PBEsol ΔSCF on r²SCAN+rVV10 geometries run on clean (10-10) surface of GaN, surface Ga atom (bonded to 3 N, and to N of the adsorbate; level with the adsorbate-free surface's top heavy atom; Ga-N 1.87 to 1.96 Å, Ga-adsorbate N 2.01 Å) beside intact adsorbed Ti(NMe2)4, coverage 1.01 per nm² (remark: its lab check passed, but had no case like this; partly dissociated, with a bond stretched by over 18%; its calibration, in a metal, may not carry over) finished: BE(Ga 2p3/2) relative to E_vac of the surface prior to adsorption (single-line experimental calibration) = 1121.41 eV
PBEsol ΔSCF on r²SCAN+rVV10 geometries run on clean (110) surface of GaAs, surface Ga atom (bonded to 3 As, and to O of the adsorbate; 0.5 Å below the adsorbate-free surface's top heavy atom) beside intact adsorbed H2O2, coverage 0.74 per nm² (remark: its lab check passed, but had no case like this; its calibration, in a metal, may not carry over; at best metastable, as a reacted form is lower) finished: BE(Ga 2p3/2) relative to E_vac of the surface prior to adsorption (single-line experimental calibration) = 1121.84 eV
PBEsol ΔSCF on r²SCAN+rVV10 geometries run on hydroxylated (010) surface of β-Ga2O3 with OH densities of 5.8 nm⁻² (terminal) and 5.8 nm⁻² (bridging), surface Ga atom (bonded to 5 O, and to O of the adsorbate; 1.7 Å below the adsorbate-free surface's top heavy atom) beside reacted HCOOH (split into CHO2 (on Ga) and H (on O)), coverage 0.73 per nm² (remark: its lab check passed, but had no case like this; its calibration, in a metal, may not carry over; other products may be lower) finished: BE(Ga 2p3/2) relative to E_vac of the surface prior to adsorption (single-line experimental calibration) = 1122.23 eV